DFT results

Formula; Space group; Method; ΔEf [eV atom⁻¹]
Ge2 S1 Te1; Cm; PET-OMAD-S (machine-learned potential); -0.17